First-principles data

Task: estimate the r²SCAN result for an O atom (bonded to 3 In and 1 Zn at 2.01 to 2.19 Å) in amorphous phase of In-Ga-Zn-O with 3:1:2 cation stoichiometry (melt-quench model no. 5, without defects) (remark: such values missed their lab check; a learned potential made the glass; the sign means little, as η is near 1).
Answer: ¹⁷O NMR quadrupolar coupling parameter C_Q 2.27 MHz and quadrupole asymmetry parameter η 0.95

Q: What does rev-vdW-DF2//r²SCAN+rVV10 give for Mo(CO)6 adsorbed on a full inhibitor layer of methanesulfonic acid (bound by MeSO3H → CH3SO3* + ½ H2; 5.9 per nm²), less one molecule per cell, on bare Mo(110) surface (surface cell area 1.54 nm²) (remark: not checked against measurements; the reference layer relaxed to a lower form)?
A: The energy of molecular adsorption, with negative values meaning bound is -0.39 eV.

Q: What does PBEsol ΔSCF on r²SCAN+rVV10 geometries give for an N atom (bonded to 2 C and Mo, and to Al of the surface) of intact adsorbed Mo(NMe2)4 on a-Al₂O₃ (7.2 OH/nm²) (adsorbate coverage of 0.90 per nm²) (remark: its lab check passed, but had no case like this; one small patch, and a learned potential made the glass; the surface is metastable, as it has a lower form; at best metastable, as a reacted form is lower)?
A: The N 1s binding energy (referenced to the vacuum level of the adsorbate-free surface, calibrated to one measured line) is 403.79 eV.

Task: estimate the binary-encounter-Bethe (BEB) theory on Hartree-Fock orbitals with an ωB97M-V threshold result for gaseous MnCp(OH) (name: (cyclopentadienyl)(hydroxo)manganese) (remark: not checked against measurements; its ionization threshold is unsure; Hartree-Fock's electronic state may differ from DFT's).
Answer: maximum total electron-impact ionization cross section 15.5 Å² and electron energy E_max at peak ionization cross section 80 eV